Formula	Space group	Case	Theory	Remark	Result
low-density amorphous InGaZnO$_4$ (5.53 g/cm³)	-	O atom (neighbours Ga at 1.86 Å (which has 4 O), Zn at 1.88 Å (4 O), Zn at 1.98 Å (4 O)), quenched structure 5, no defects	r²SCAN	not checked against measurements; a learned potential made the glass	initial-state chemical shift of the O 1s binding energy from its mean in the defect-free film -0.12 eV
alpha-quartz SiO$_2$	P3$_2$21	point defect Ge$_{Si}$, charge -1, spin 1/2, about C1 symmetry, nucleus: O with 1 Si at 1.59 Å and 1 Ge at 1.88 Å, 1.88 Å from the atom with the most spin, mean of 2 alike	HSE06	a lower, rearranged state exists	isotropic hyperfine parameter a for ¹⁷O -136 MHz; ¹⁷O axial hyperfine parameter b with A∥ = a + 2b -31.5 MHz; N↑ − N↓ in the atom's Voronoi cell 0.192 electrons; integrated s spin density inside the atomic PAW sphere 0.016 electrons; local p-channel spin population (PAW-sphere projection) 0.151 electrons